Within r2SCAN+U, Ni6OF11 in P1 is found to have an energy above hull of 34 meV/atom and a density of 4.81 g/cm³. Within r²SCAN, Mg4AuIn2 in I4/mmm is found to have a states at the Fermi level of 0.32 per eV per atom. NaLiBe2F6 in C2/c was studied in r²SCAN, where its volume equals 11 Å³ per atom. Sr2CoPtO6 in P-1 was studied in r2SCAN+U, where its formation energy equals -1.9 eV per atom. Within r²SCAN, Mo2Ni3Pt4 in C2/m is found to have an elastic constant (C44) of 154 GPa, an elastic constant (C55) of 97.2 GPa, an elastic constant (C66) of 158 GPa, an elastic constant (C15) of 20.7 GPa, an elastic constant (C25) of 6.2 GPa and an elastic constant (C35) of -51.2 GPa. Pr3Al4AmO12 in C2 was studied in r²SCAN, where its hole mass (along b) equals 1.3 m_e, its hole mass (at 5° from a) equals 5.0 m_e and its hole mass (at 5° from the normal to the ab plane) equals 31 m_e. Within r²SCAN, CaLa2Pd3 in P4/mmm is found to have a states at the Fermi level per eV per atom of its element (Ca 3d) of 0.35, a states at the Fermi level per eV per atom of its element (La 5d) of 0.75, a states at the Fermi level per eV per atom of its element (La 4f) of 0.089 and a states at the Fermi level per eV per atom of its element (Pd 4d) of 0.13. TlV(SO4)2 in P-3 was studied in r2SCAN+U, where its field gradient Vzz (S) equals -2.81 ×10²¹ V/m², its field gradient's asymmetry (S) equals 0.00, its quadrupole coupling size (S) equals 4.72 MHz and its highest NQR line (S) equals 2.36 MHz.